DFT results

In4P2BiSb [P-4m2] was studied in HISS, where its volume equals 30.1 Å³ per atom.